First-principles data

TaNiIr2 in I-4m2 was studied in WC, where its density of electronic states g(E) within roughly 0.2 eV on either side of the Fermi level equals 1.195 states/eV per atom and its average vF equals 2.018 10⁵ m/s.